DFT results

Ca2TiSiSe2O12 in C2, no. 5 / PBEsol (remark: doubtful) / hole effective mass m_h* harmonically averaged over directions: 3.269 m_e
8H-SiC in P63mc, no. 186, palladium-on-silicon substitution (Pd_{Si}) (site 1 of 4), with 3.12% palladium / r2SCAN (remark: doubtful: the moment doesn't fit the electron count, so bands are partly filled on this k-mesh) / total spin magnetic moment of the cell: 0.875 Bohr magnetons / largest atomic spin magnetic moment: 0.266 Bohr magnetons
Hf3P in Cmcm, (010) surface, 15.4 Å film / r²SCAN+SOC / E_vac − E_F: 4.02 eV
BaBi5 in Immm, (100) surface, 5.1 Å film / r²SCAN+SOC (remark: doubtful) / DOS within ~0.2 eV of E_F: 0.405 states/eV per atom
CdSiP2 chalcopyrite / PBEsol / E_f: -0.21 eV per atom; vs measured: formation enthalpy -108.8 kJ/mol, or -0.2819 eV/atom
CuSnBi in F-43m, Sb substituting for Sn, 1 in 8 / HSE06 (remark: doubtful: it includes the strain energy of another functional's geometry) / ΔE_sub: 0.17 eV
Mn in Fm-3m, no. 225, substitutional zinc (Zn_{Mn}), 1-in-27 replacement / SOGGA / DOS within ~0.4 eV of E_F: 1.374 states/eV per atom
BaPdP in I41md, no. 109 / PBEsol / cell volume per atom: 23.1 Å^3/atom